Calculated properties

| formula | space group | case | method | remark | result |
|---|---|---|---|---|---|
| Pt2BiSb | P-6m2 | neutral Sb vacancy, 32-atom cell | GGA-PBEsol | - | density of states within about 0.4 eV of the Fermi level 0.487 states/eV per atom |
| tetragonal SrCu2As2(100) surface | P4/nmm | 6.4 Å thick film | HSE12s | - | work function 4.3 eV |
| MnCo4Pd | P2/m | - | r²SCAN | - | formation energy 0.0 eV per atom |
| tetragonal ordered Mg0.25Cd0.25Zn0.5O | I-42m | Vac_Cd× center, calculated in a cell of 32 atoms | GGA-PBEsol | - | net spin moment of the cell 2 μB; largest spin moment on one atom 0.366 μB |
| Ba2MgAu3Zn4 | P-4m2 | Mn substituting for Mg, 1 in 4 | GGA-PBEsol | - | density of states within about 0.4 eV of the Fermi level 0.537 states/eV per atom; spin polarisation near the Fermi level -7.28 %; net spin moment of the cell 3.647 μB; largest spin moment on one atom 3.849 μB |
| tetragonal ordered In0.2Al0.8Sb | I-4 | - | HSE06 | doubtful: it includes the strain energy of another functional's geometry | formation energy -0.3 eV per atom |
| Pt2GeSi2 | P21/m | (100) surface, 11.9 Å film | GGA-PBEsol | - | surface energy 1.1 J/m² |
| monoclinic HfV2O6 | C2/m | Sb_V center, substituted fraction x = 1/6 | r²SCAN | doubtful | calculated widest gap near the Fermi level 1.101 eV |